PdSe in P42/mbc, point defect O_i | the study of a defect (r²SCAN, against HSE06's band edges) | defect formation energy E_f (EF at midgap, most favorable chemical potentials): 1.16 eV | ΔEf of the interstitial (EF at mid-gap, μ of the pure element): 0.06 eV
wurtzite-stannite Cu2CdGeS4 | a calculation of effective masses (r²SCAN on HSE06+D3's structure, without spin-orbit coupling) | splitting between the top two valence bands at the VBM: 0.10 eV
Zr4HO in I41md, (100) surface plane | DFT (r2SCAN) | surface energy γ: 1.90 J/m2
Tl3TaSe2S2 in Fmm2 | DFT (r2SCAN) | G: 8 GPa | E-modulus: 21 GPa
Ca4Al6O12Se in I-43m | hybrid DFT (HSE06) | calculated minimum vertical gap between the valence and conduction bands: 4.59 eV
Li2GeVO5 in P4/nmm | r²SCAN+U | D_calc: 3.78 g cm⁻³ | formation energy with respect to competing phases: 3 meV/atom
CuAuSn in P63/mmc, (10-11) surface plane, another cut of the same face | DFT (r2SCAN) (remark: perhaps lowered by a distortion) | surface energy γ: 0.03 J/m2
Al5Ge in Cmmm | DFT (r2SCAN) | D_calc: 3.54 g cm⁻³ | formation energy with respect to competing phases: 105 meV/atom | E_coh: 3.54 eV atom⁻¹ | DOS at the Fermi level: 0.37 per eV per atom